* PtSeTe in P3m1: r2SCAN+rVV10 volume 23 Å³/atom